B2GP-PLYP-D3(BJ)//ωB97X-D3(BJ) predicts that the gas-phase dissociative ionization e⁻ + Zr(NMe2)3(SMe) → Zr(NMe2)3⁺ + SMe + 2 e⁻ (remark: not checked against measurements) has an Eth (thermochemical, 0 K) of 9.02 eV. HSE06 on r2SCAN geometries gives an O atom (bonded to 1 In, 1 Ga and 1 Zn; 2.75 Å from the defect) at interstitial H (charge -1; as H on metal; nearest metals Zn at 1.6 Å, Zn at 1.8 Å, Zn at 2.7 Å, Zn at 3.0 Å and Ga at 3.1 Å) in amorphous In-Ga-Zn oxide (In:Ga:Zn = 1:1:4) (remark: such values missed their lab check; a learned potential made the glass; usually not the lowest form at this charge) a C_Q (e²qQ/h) of ¹⁷O of 4.48 MHz.